When TiVCo2Si2 in Pmn21 is calculated with DFT (PBEsol), the density of states within about 0.4 eV of the Fermi energy is 0.818 states/eV per atom.
We ran DFT (r2SCAN) on Ti$_5$S$_8$ in #12 and found that its density of states within about 0.4 eV of the Fermi energy is 0.534 states/eV per atom.
We ran DFT (PBEsol) on TaWSe$_4$ in #59 ([001] axis strained by +2%, remaining dimensions unchanged) (remark: doubtful) and found that its density of states within about 0.4 eV of the Fermi energy is 0.452 states/eV per atom.
When Au$_2$CuSn$_3$ in #12 ((100) plane strained biaxially by -3.6%, remaining dimensions unchanged) is calculated with DFT (r2SCAN), the density of states within about 0.4 eV of the Fermi energy is 0.326 states/eV per atom, the strain energy per atom is 40.15 meV/atom and the average in-plane stress (tensile positive) is -9.012 GPa.
We ran DFT (PBEsol) on Ti$_2$TaNbSi$_8$ in #8 (+0.5% strain applied along the [001] axis) and found that its density of states within about 0.4 eV of the Fermi energy is 0.406 states/eV per atom, its strain energy per atom is 0.158 meV/atom and its longitudinal stress in uniaxial tension (+) or compression (−) is 0.826 GPa.
We ran RPBE on Pt$_5$AgCu$_3$Al$_3$ in #10 (ε$_{biax}$ = -3% in the (100) plane) and found that its density of states within about 0.4 eV of the Fermi energy is 0.220 states/eV per atom.
When Nb$_3$AsP$_2$ in #8 (Cm ordered phase, 25% dissimilar pairs) is calculated with revTPSS, the density of states within about 0.4 eV of the Fermi energy is 0.275 states/eV per atom.
When Ag$_2$CuSn in #156 (P = 8 GPa) is calculated with revPBE+SOC, the density of states within about 0.4 eV of the Fermi energy is 0.335 states/eV per atom.
When Sc$_5$PtSb$_3$ in #193 ((0001) plane strained biaxially by +3%, remaining dimensions unchanged) is calculated with DFT (PBE), the density of states within about 0.4 eV of the Fermi energy is 0.964 states/eV per atom, the strain energy per atom is 22.89 meV/atom and the average in-plane stress (tensile positive) is 5.207 GPa.
When Co$_3$Al in #164 is calculated with DFT (r2SCAN), the density of states within about 0.4 eV of the Fermi energy is 0.754 states/eV per atom and the maximum spin magnetic moment on a single atom is 2.048 Bohr magnetons.
We ran LAK on Sr2CaTa3O9 in P4/mmm (remark: doubtful) and found that its density of states within about 0.4 eV of the Fermi energy is 0.225 states/eV per atom.
When Ta$_3$Nb$_2$VN$_6$ in #143 (ε$_{biax}$ = +1.2% in the (0001) plane) is calculated with DFT (LDA), the density of states within about 0.4 eV of the Fermi energy is 0.162 states/eV per atom.
In experiments on Fe0.5Co0.5 (alloy), the ordered moment is 2.9 μB (for Fe, neutron diffraction). We ran DFT (PBEsol) on CoFe in C2/m and found that its density of states within about 0.4 eV of the Fermi energy is 0.913 states/eV per atom, its spin polarization near the Fermi level is -49.69 % and its maximum spin magnetic moment on a single atom is 2.590 Bohr magnetons.
When VTe in Cmcm (on the lattice of VSe) is calculated with DFT (PBEsol), the density of states within about 0.4 eV of the Fermi energy is 0.875 states/eV per atom and the maximum spin magnetic moment on a single atom is 1.407 Bohr magnetons.
We ran DFT (LDA) on ZrTi3S8 in C222 (-1% biaxial strain in the (001) plane) and found that its density of states within about 0.4 eV of the Fermi energy is 0.264 states/eV per atom.
We ran DFT (LDA) on C3 Ta1 W1 Zr1 in P3m1 and found that its density of states within about 0.4 eV of the Fermi energy is 0.332 states/eV per atom.